Calculated properties

RbLiPdF₆ (P312, trigonal), point defect Hᵢ⁰, 27-atom cell | TASK | total spin magnetic moment of the cell: 1 Bohr magnetons | maximum local spin moment: 0.715 Bohr magnetons
pseudobrookite-type magnesium dititanate, point defect Te_Mg, 1 in 6 | PBEsol (remark: doubtful: the moment doesn't fit the electron count, so bands are partly filled on this k-mesh) | total spin magnetic moment of the cell: 1 Bohr magnetons | maximum local spin moment: 0.126 Bohr magnetons
YTiSi₂O₇ (C2, monoclinic), point defect H_O (site 2 of 4), 7.14% H | r2SCAN | total spin magnetic moment of the cell: 3 Bohr magnetons | maximum local spin moment: 1.236 Bohr magnetons
ordered In₀.₇₅Ga₀.₂₅As (P3m1, trigonal), point defect Sn_Ga, 1 in 4 | PBEsol (remark: doubtful) | total spin magnetic moment of the cell: 0.169 Bohr magnetons | maximum local spin moment: 0.022 Bohr magnetons
GaAl6As6Sb (R3m), neutral Ga-on-As antisite (site 6 of 6), 42-atom cell | r2SCAN (remark: doubtful: the moment doesn't fit the electron count, so bands are partly filled on this k-mesh) | total spin magnetic moment of the cell: 1.112 Bohr magnetons | maximum local spin moment: 0.186 Bohr magnetons
NaFeS2O8 (C2/m), neutral Fe-on-S antisite, 36-atom cell | r2SCAN (remark: not the ground state) | total spin magnetic moment of the cell: 17 Bohr magnetons | maximum local spin moment: 4.060 Bohr magnetons
thortveitite-type scandium disilicate, point defect Ru_Sc, 1 in 8 | PBEsol | total spin magnetic moment of the cell: 1 Bohr magnetons | maximum local spin moment: 0.680 Bohr magnetons
Co₃Si (Pm3̄m, cubic), point defect V_Si⁰, 32-atom cell | r2SCAN (remark: doubtful) | total spin magnetic moment of the cell: 36.58 Bohr magnetons
LaFe3B4O12 (R32), neutral Fe vacancy, 40-atom cell | PBEsol+U (remark: not the ground state) | total spin magnetic moment of the cell: 22 Bohr magnetons | maximum local spin moment: 4.285 Bohr magnetons
Ra₂MnF₆ (P3̄m1, trigonal), point defect Hᵢ⁰, 27-atom cell | r2SCAN | total spin magnetic moment of the cell: 16 Bohr magnetons | maximum local spin moment: 4.595 Bohr magnetons
RbCuC2 (P42/mmc), neutral Cu vacancy, 32-atom cell | r2SCAN+D3(BJ)-ATM | total spin magnetic moment of the cell: 0.979 Bohr magnetons | maximum local spin moment: 0.136 Bohr magnetons
Sr₄HgSn₂ (R3̄m, rhombohedral), point defect Sb_Sn, 1 in 8 | HSE12s (remark: doubtful: the cell isn't fully relaxed) | total spin magnetic moment of the cell: 1 Bohr magnetons | maximum local spin moment: 0.064 Bohr magnetons